{"compound": "monoclinic ZrO2", "space_group": "P21/c", "system": "vacancy of O, charge 0, on the O site with 4 Zr at 2.15 to 2.27 Å", "method": "DFT-r2SCAN", "remark": "such values missed their lab check, which had only other elements", "initial-state Zr 3d binding-energy shift from the perfect crystal (one atom 2.2 Å from the defect's centre, the lower in value of 2 sorts there) [eV]": -0.43, "initial-state Zr 3d binding-energy shift from the perfect crystal (one atom 2.2 Å from the defect's centre, the higher in value of 2 sorts there) [eV]": -0.23, "initial-state Zr 3d binding-energy shift from the perfect crystal (one atom 2.3 Å from the defect's centre, the lower in value of 2 sorts there) [eV]": -0.43, "initial-state Zr 3d binding-energy shift from the perfect crystal (one atom 2.3 Å from the defect's centre, the higher in value of 2 sorts there) [eV]": -0.17}
{"compound": "HZO", "space_group": "Pc", "system": "substitutional Ga on the Hf site, polar orthorhombic phase, alternating Hf/Zr (001) layers, charge state -1", "method": "DFT-r2SCAN", "remark": "such values missed their lab check, which had only other elements", "initial-state Zr 3d binding-energy shift from the perfect crystal (one atom 3.3 Å from the defect's centre) [eV]": -0.21, "initial-state Zr 3d binding-energy shift from the perfect crystal (mean over 2 atoms 3.4 Å from the defect's centre) [eV]": -0.17, "initial-state Zr 3d binding-energy shift from the perfect crystal (mean over 2 atoms 3.6 Å from the defect's centre) [eV]": -0.22, "initial-state Zr 3d binding-energy shift from the perfect crystal (one atom 4.1 Å from the defect's centre) [eV]": -0.32}